Simulation summary

[r2SCAN] Ba2Mn2P2N (No. 12): absolute value of eQV_zz/h at the manganese nucleus = 44.8 MHz, highest-frequency Mn NQR line = 12.9 MHz, zz component of the P electric-field-gradient tensor in its principal axis system = -1.47 ×10²¹ V/m², phosphorus electric field gradient (EFG) asymmetry parameter = 0.17, zz component of the N electric-field-gradient tensor in its principal axis system = -0.96 ×10²¹ V/m², nitrogen electric field gradient (EFG) asymmetry parameter = 0.45
[r2SCAN] yttrium iron rhodium boride Y2Fe4RhB4 (No. 69): absolute value of eQV_zz/h at the boron nucleus = 0.856 MHz, highest-frequency B NQR line = 0.435 MHz
[r2SCAN] intermetallic Cr2NiPt6 (No. 69): absolute value of eQV_zz/h at the nickel nucleus = 20.7 MHz, highest-frequency Ni NQR line = 11.0 MHz
[r2SCAN] intermetallic La2RuPd (No. 38): absolute value of eQV_zz/h at the palladium nucleus = 186 MHz, highest-frequency Pd NQR line = 54.3 MHz
[r²SCAN+rVV10] sodium strontium arsenide NaSrAs (No. 189): absolute value of eQV_zz/h at the strontium nucleus = 41.8 MHz, highest-frequency Sr NQR line = 6.97 MHz
[r2SCAN] manganese zirconium titanium selenide MnZrTiSe4 (No. 8): absolute value of eQV_zz/h at the zirconium nucleus = 14.7 MHz, highest-frequency Zr NQR line = 4.40 MHz, zz component of the Ti electric-field-gradient tensor in its principal axis system = -3.19 ×10²¹ V/m², titanium electric field gradient (EFG) asymmetry parameter = 0.54, absolute value of eQV_zz/h at the titanium nucleus = 19.1 MHz, highest-frequency Ti NQR line = 3.96 MHz
[r²SCAN+rVV10] Cs4H2IBr (No. 10): absolute value of eQV_zz/h at the bromine nucleus = 19.3 MHz, highest-frequency Br NQR line = 9.76 MHz
[r2SCAN] Sr2CaNbO6 (C2/m): absolute value of eQV_zz/h at the calcium nucleus = 1.36 MHz, highest-frequency Ca NQR line = 0.286 MHz, zz component of the Nb electric-field-gradient tensor in its principal axis system = -2.00 ×10²¹ V/m², niobium electric field gradient (EFG) asymmetry parameter = 0.02, absolute value of eQV_zz/h at the niobium nucleus = 15.5 MHz, highest-frequency Nb NQR line = 2.58 MHz